the reaction cyclo[CH2CHCHCHCHCH]* → C6H6* + H* on Al-terminated γ-TiAl(110) by RPBE//rev-vdW-DF2 (remark: not checked against measurements) → ΔE of reaction with adsorbates at infinite separation -0.97 eV
amorphous SiO2 with 4.1 OH per nm², reaction CoCp(CO)2 → Co(C5H5)(CO)* + CO (CoCp(CO)2 = dicarbonyl(cyclopentadienyl)cobalt), 1.45 nm² cell by optB88-vdW//r2SCAN+rVV10 (remark: not checked against measurements; one patch of a glass that a learned potential made; the slab has a lower form) → energy of the adsorbed products relative to the separated reactants 1.01 eV, reaction energy including product desorption, relative to the separated reactants 1.25 eV, energy required to desorb the gaseous product 0.23 eV
decomposition of adsorbed Rh(C₂H₅)(CO)₂ to adsorbed Rh(CO)₂ and adsorbed C₂H₅ on the Rh(111) surface by r2SCAN+rVV10//rev-vdW-DF2 (remark: this method puts whole depositions too far uphill; the slab's lower magnetic state isn't used) → ΔE of reaction with adsorbates at infinite separation 0.14 eV
clean Mo(110), reaction ZnEt2 → C4H9Zn* + H* (by C-H scission; ZnEt2 = diethylzinc), 1.12 nm² cell by r2SCAN+rVV10 (remark: not checked against measurements; other bonds change too) → E(adsorbed products) − E(separated reactants), with the surface annealed -3.25 eV
conversion of *cyclo[C(CH₂CH₃)(O)CHCHCHCH] to *EtCp and *O on the (101̄5) facet of Ru by RPBE//rev-vdW-DF2 (remark: not checked against measurements) → ΔE of reaction with adsorbates at infinite separation -1.57 eV
otherwise clean silicon (001)-(2×1) surface whose top atomic layer is germanium, reaction SiH2* → SiH* + H* (decomposition of an adsorbed fragment; the group's H moves to a surface Ge atom that is bonded to its site) bridging neighbouring atoms of two dimers in one row (Ge and Ge), 2.36 nm² cell by RPBE//r2SCAN+rVV10 (remark: not checked against measurements; the reference surface relaxed to a lower form) → reaction energy 0.45 eV, energy of reaction to the product, lowest-energy site found -0.14 eV
ligand detachment step on RuAl(100) with Al termination (Ru(CH₃C(CH₂)CH₃)F₄* → RuF₄* + CH₃C(CH₂)CH₃*) by RPBE//rev-vdW-DF2 (remark: this method puts whole depositions too far uphill) → ΔE of reaction with adsorbates at infinite separation 0.46 eV
surface step CCHCHCHCHC(ads) → CHCHCHC(ads) + CHC(ads) on CsCl-structured RuSi(110) with mixed Ru/Si termination by optB88-vdW//rev-vdW-DF2 (remark: not checked against measurements) → ΔE of reaction with adsorbates at infinite separation 0.87 eV
surface decomposition of SiClF* to SiCl* + F* on the Si termination of CoSi₂(111) by r2SCAN+rVV10//rev-vdW-DF2 (remark: not checked against measurements) → ΔE of reaction with adsorbates at infinite separation 0.04 eV
the reaction cyclo[CH2CH2CH2CH2CH2]* → cyclo[CH2CH2CH2CH2CH]* + H* on Si-terminated ZrSi2(021) (axes c < a < b) by RPBE//rev-vdW-DF2 (remark: not checked against measurements) → ΔE of reaction with adsorbates at infinite separation -0.38 eV
OSiO(ads) → SiO(ads) + O(ads) on Si-terminated C54-phase TiSi₂(111) by r2SCAN+rVV10//rev-vdW-DF2 (remark: not checked against measurements) → ΔE of reaction with adsorbates at infinite separation 0.13 eV
Mo(NH₃)Cl₂* → Mo(NH₃)Cl* + Cl* on the Mo/N-terminated β-Mo₂N(001) surface by r2SCAN+rVV10//rev-vdW-DF2 (remark: this method puts whole depositions too far uphill) → ΔE of reaction with adsorbates at infinite separation 0.44 eV
dissociation of SiCl₃I* into SiCl₂I* and Cl* on the Si-terminated TiSi(210) surface (lattice parameters b < c < a) by r2SCAN+rVV10//rev-vdW-DF2 (remark: not checked against measurements) → ΔE of reaction with adsorbates at infinite separation -1.65 eV
TiN(111), with a full layer of O in the places of the next N, and H on one O in three, reaction O-H* + AlMe2(OiPr) → O-AlMe(OiPr)* + CH4 (AlMe2(OiPr) = isopropoxodimethylaluminium), 0.93 nm² cell by rev-vdW-DF2//r2SCAN+rVV10 (remark: not checked against measurements) → reaction energy including product desorption, relative to the separated reactants -2.78 eV
amorphous HfO₂ film surface with an areal OH density of 6.7/nm², reaction O-[C6H11]* + MoCl5 → O-MoCl4* + [C6H11]Cl at a full inhibitor layer of 3-hexyne (bound by hexyne + H* → C6H11*; 2.5 per nm²), 1.19 nm² cell by optB88-vdW//r2SCAN+rVV10 (remark: not checked against measurements; one patch of a glass that a learned potential made) → energy of the adsorbed products relative to the separated reactants -1.36 eV
the reaction Ta((CH3)3CN)(NH)* → Ta((CH3)3CN)N* + H* on N-terminated ε-TaN(10-11) by r2SCAN+rVV10//rev-vdW-DF2 (remark: this method puts whole depositions too far uphill) → ΔE of reaction with adsorbates at infinite separation -0.71 eV
reaction Ir(MeCp)(chd)* → Ir(cyclo[C(CH2)CHCHCHCH])(chd)* + H* on Ir(211), chd: 1,3-cyclohexadiene by RPBE//rev-vdW-DF2 (remark: this method puts whole depositions too far uphill; a pose with a barely broken bond is lower) → ΔE of reaction with adsorbates at infinite separation -0.93 eV
clean W(110), reaction Ti(NMe2)4 → C8H23N4Ti* + H* (by C-H scission; Ti(NMe2)4 = tetrakis(dimethylamido)titanium), 1.13 nm² cell by optB88-vdW//r2SCAN+rVV10 (remark: not checked against measurements) → energy of the adsorbed products relative to the separated reactants -3.96 eV
Si(100)-(2×1), with one F on each dimer atom, etch step (*Si)2(*SiF)SiF + F2(g) → (*Si)2SiF2 + *SiF2 (F2 breaking the Si-Si dimer bond; biaxially strained by +2%), 1.23 nm² cell by rev-vdW-DF2//r2SCAN+rVV10 (remark: not checked against measurements) → energy of the product state with respect to the non-interacting reactants -8.09 eV
the reaction Co(CO)3* → Co(CO)2* + CO* on Co(0001) by optB88-vdW//rev-vdW-DF2 (remark: this method puts whole depositions too far uphill; a ligand is bound by another atom than usual) → ΔE of reaction with adsorbates at infinite separation -0.13 eV
Al(CH₃)* → Al* + CH₃* on the Al/Sc-terminated Al₃Sc(111) surface by r2SCAN+rVV10//rev-vdW-DF2 (remark: this method puts whole depositions too far uphill) → ΔE of reaction with adsorbates at infinite separation 0.29 eV
MoO(OH)Br₂(ads) → MoO₂Br₂(ads) + H(ads) on hexagonal MoSi₂(101̄1) (Si termination) by rev-vdW-DF2 (remark: this method puts whole depositions too far uphill) → ΔE of reaction with adsorbates at infinite separation -0.70 eV
clean Cu(111), reaction [C6H5S]* + HfCl4 → Cl* + [C6H5S]HfCl3 at a full inhibitor layer of benzenethiol (bound by PhSH → C6H5S* + ½ H2; 5.4 per nm²), less one molecule per cell,, 1.48 nm² cell by r2SCAN+rVV10 (remark: not checked against measurements) → reaction energy including product desorption, relative to the separated reactants 0.93 eV
reaction Al(CH3)* → Al* + CH3* on Al-terminated Al3Ti(110) by optB88-vdW//rev-vdW-DF2 (remark: this method puts whole depositions too far uphill) → ΔE of reaction with adsorbates at infinite separation 0.51 eV